Calculated properties

crystal  symmetry  system  functional  remark  result
Ga14AlCrO24  P1  -  DFT-r2SCAN  the magnetic order is undecided  net moment 0.1 μB per atom
CuSn₂As₃ (copper tin arsenide)  Cc, No. 9  -  DFT-r2SCAN  -  net moment 0.0 μB per atom
InGa2Sb3  Cc  -  r2SCAN+rVV10  -  shear modulus 30 GPa; Young's modulus 75 GPa
CuCdVO4  Cmcm  (010) surface  DFT-r2SCAN  -  surface energy 0.5 J/m²
MgCd₂S₃ (magnesium cadmium sulfide)  Cmc2₁, No. 36  -  the study of doping limits (r2SCAN+rVV10, against HSE06's band edges)  -  n-type doping limit below the conduction-band bottom -0.43 eV; p-type doping limit above the valence-band top 0.13 eV; higher doping limit 0.13 eV
Ta5W4  I4/mmm  (110) surface, sites: 1  RPA, on RPBE's structures  -  adsorption energy of H in the RPA -1.02 eV
CuCaAs₂O₇  P2₁/c, No. 14  -  DFT-PBEsol  -  shear modulus 37 GPa; Young's modulus 95 GPa
HgCu₂SiSe₃S(11-1) surface  Cm, No. 8  -  DFT-r2SCAN  -  surface energy 0.4 J/m²